Formula	Case	Method	Remark	Result
gaseous Mo(CNMe)	name: (methyl isocyanide)molybdenum	ωB97M-V//ωB97X-D3(BJ)	a ground state's spin is unsure	vertical ionization potential 6.29 eV
gaseous OsCl3	name: osmium trichloride	CCSD(T)//ωB97X-D3(BJ)	not checked against measurements	vertical ionization potential 9.32 eV; adiabatic ionization energy (AIE) 8.83 eV; vertical first electron affinity 2.65 eV; adiabatic electron affinity Eea 3.05 eV
gaseous InCl2(NC4H8)	name: dichloro(pyrrolidino)indium	PBE0-D3(BJ)//ωB97X-D3(BJ)	not checked against measurements	vertical ionization potential 8.33 eV; vertical first electron affinity 0.53 eV; adiabatic electron affinity Eea 1.85 eV; vertical detachment energy of the anion 2.62 eV
gaseous Nb(OEt)4	name: tetraethoxoniobium	ωB97M-V//ωB97X-D3(BJ)	not checked against measurements	vertical ionization potential 6.10 eV; adiabatic ionization energy (AIE) 4.84 eV; adiabatic electron affinity Eea 0.65 eV; vertical detachment energy of the anion 1.18 eV
gaseous AlO(OH)	name: hydroxooxoaluminium	PBE0-D3(BJ)//ωB97X-D3(BJ)	not checked against measurements	vertical ionization potential 9.84 eV; adiabatic ionization energy (AIE) 9.56 eV; vertical first electron affinity 0.85 eV; adiabatic electron affinity Eea 1.34 eV; vertical detachment energy of the anion 2.19 eV
gaseous CF2=CH	name: 2,2-difluorovinyl radical	CCSD(T)//ωB97X-D3(BJ)	not checked against measurements	vertical ionization potential 10.82 eV; vertical first electron affinity 1.26 eV; vertical detachment energy of the anion 2.56 eV
gaseous TaCl3(OiPr)	name: trichloro(isopropoxo)tantalum	ωB97M-V//ωB97X-D3(BJ)	not checked against measurements	vertical ionization potential 7.20 eV; adiabatic ionization energy (AIE) 6.34 eV; vertical first electron affinity 0.83 eV
gaseous MoCl4(NCMe)	name: (acetonitrile)tetrachloromolybdenum	r2SCAN-D4//ωB97X-D3(BJ)	not checked against measurements	vertical ionization potential 7.88 eV; adiabatic ionization energy (AIE) 7.83 eV; vertical first electron affinity 1.47 eV; adiabatic electron affinity Eea 2.26 eV; vertical detachment energy of the anion 2.87 eV
gaseous GeH(NH2)	name: amidohydridogermanium	PBE0-D3(BJ)//ωB97X-D3(BJ)	not checked against measurements	vertical ionization potential 9.00 eV; adiabatic ionization energy (AIE) 8.63 eV; adiabatic electron affinity Eea 0.22 eV; vertical detachment energy of the anion 0.46 eV
gaseous Zr(OtBu)4	name: tetrakis(tert-butoxo)zirconium	PBE0-D3(BJ)//ωB97X-D3(BJ)	not checked against measurements	vertical ionization potential 8.59 eV; adiabatic ionization energy (AIE) 8.31 eV
gaseous RuO	name: ruthenium monoxide	r2SCAN-D4//ωB97X-D3(BJ)	-	vertical ionization potential 8.79 eV
gaseous Br2	name: bromine	B2GP-PLYP-D3(BJ)//ωB97X-D3(BJ)	-	vertical ionization potential 10.34 eV; adiabatic ionization energy (AIE) 10.31 eV